{"formula": "InGaZnO4 in the amorphous phase", "case": "Ga atom (bonded to 4 O; 3.54 Å from the defect) at an O vacancy holding two H (charge +2; as one H on metal and a hydroxyl; the missing O was bonded to 2 Ga and 1 Zn; nearest metals Ga at 1.8 Å, Ga at 1.9 Å, Zn at 2.5 Å, Zn at 3.9 Å and Ga at 3.9 Å)", "xc": "DFT-r2SCAN", "remark": "such values missed their lab check; a learned potential made the glass", "⁷¹Ga quadrupolar coupling constant C_Q [MHz]": -8.6, "electric field gradient asymmetry parameter": 0.41}
{"formula": "TiSi2 (titanium disilicide)", "sg": "Fddd", "case": "Sc on Ti's site at the stacking fault on (001), displacement vector 1/4[110], lattice parameters b < a < c", "xc": "DFT-r2SCAN", "QTAIM charge of Sc in the site adjacent to the fault plane [e]": 1.39, "d_NN(Sc), site closest to fault plane [Å]": 2.612, "Q_Bader(Sc), far from the fault [e]": 1.38, "nearest-neighbor distance of Sc far from the fault [Å]": 2.603, "relaxation volume Ω_rel in the bulk-like region distant from the fault [Å^3]": 6.7}